First-principles data

Q: What does LAK on r2SCAN geometries give for an O atom (bonded to 1 Ga and 2 Zn; 3.90 Å from the defect) at an O vacancy (charge +2; the missing O was bonded to 2 In and 1 Zn; nearest metals Zn at 2.1 Å, In at 2.2 Å, In at 2.4 Å, Ga at 3.1 Å and Ga at 3.4 Å) in InGaZnO4 with an amorphous structure (remark: such values missed their lab check; a learned potential made the glass)?
A: The ¹⁷O C_Q is -2.55 MHz.